Q: What does GFN1-xTB (tight binding) give for MoWS2Se2 (space group Cm) (remark: doubtful: it relaxed to a cell whose proportions differ from the given one's by over 8%)?
A: The average volume per atom is 18.1 Å³/atom.

Task: estimate the HSE06 hybrid DFT result for Al3Ru2 (space group P-3m1).
Answer: average volume per atom 15.1 Å³/atom